- Pd8Ga2Ge in C2/m: r²SCAN σ_abs/V for a small spherical nanoparticle in water at λ = 400–700 nm 19 μm²/μm³, σ_abs/V for a small spherical nanoparticle in water at λ = 700–1350 nm 5.6 μm²/μm³